Task: estimate the r2SCAN result for La$_{16}$O$_{25}$ [P1].
Answer: bulk modulus B 117 GPa

Task: estimate the r2SCAN result for IrNNi$_4$ [Cmmm].
Answer: bulk modulus B 226 GPa

Task: estimate the r2SCAN result for TaW2Co2NiB3 [Pnma].
Answer: bulk modulus B 333 GPa

Q: What does r2SCAN+rVV10 give for monoclinic TaS3 [P21/m]?
A: The bulk modulus B is 48 GPa.

Q: What does r2SCAN give for O$_6$Sc$_2$W [P2/c]?
A: The bulk modulus B is 187 GPa.

Q: What does r2SCAN give for Ca2AgN [Cmcm]?
A: The bulk modulus B is 55 GPa.

Q: What does PBEsol give for AlTa3N4 [P63/mmc]?
A: The bulk modulus B is 335 GPa.

Task: estimate the r2SCAN result for Na26Li2Mg24RhBi25 [P2].
Answer: bulk modulus B 26 GPa